TaNb7As3P5 (C2), neutral P vacancy (site 1 of 3), 32-atom cell by r²SCAN -> computed gap between filled and empty levels 0.000 eV
Cd3S2Se (Immm) by LDA -> computed gap between filled and empty levels 0.000 eV
Ca3Fe3Si2SbO14 (P321), neutral Sb-on-Fe antisite, 46-atom cell by PBE0-1/3 (remark: not the ground state) -> computed gap between filled and empty levels 1.808 eV, net spin moment of the cell 23 μB, largest spin moment on one atom 4.144 μB
HfZrS2Te2, Sb substituting for Te in a sheet, 25% Sb by SCAN+rVV10 -> computed gap between filled and empty levels 0.000 eV
rhombohedral Ga$_5$PAs$_3$Sb (#160), Te substituting for As ($\mathrm{Te_{As}}$) (site 1 of 3), 1 in 12 by r²SCAN -> computed gap between filled and empty levels 0.000 eV
tetragonal SrHfO$_3$ (#140), Rb substituting for Sr ($\mathrm{Rb_{Sr}}$), 1 in 8 by RS-DDH -> computed gap between filled and empty levels 0.000 eV, largest spin moment on one atom 0.082 μB
orthorhombic NiCN$_2$ (#63), P substituting for N ($\mathrm{P_{N}}$), 1 in 16 by HSE -> computed gap between filled and empty levels 1.907 eV, largest spin moment on one atom 1.626 μB
trigonal Ga$_6$N$_4$PAs (#156), neutral missing Ga atom ($\mathrm{v_{Ga}}$) (site 1 of 6), 36-atom cell by HSE (remark: doubtful: the moment doesn't fit the electron count, so bands are partly filled on this k-mesh) -> computed gap between filled and empty levels 0.000 eV, net spin moment of the cell 2 μB, largest spin moment on one atom 0.382 μB